With HSE06, we obtain for Mg2AlGa3O8 (#166) a calculated E_g of 5.4 eV.

With optPBE-vdW, we obtain for SrCa5P3At3 (Cm) (at 3 GPa) a calculated E_g of 1.6 eV.

With PBEsol, we obtain for Hf4SnPbAs6 (I-42m) (-0.8% biaxial strain in the (100) plane) a calculated E_g of 0.0 eV.

With HSE06, we obtain for Au2Ag2In3Sn5 (#42) a calculated E_g of 0.0 eV.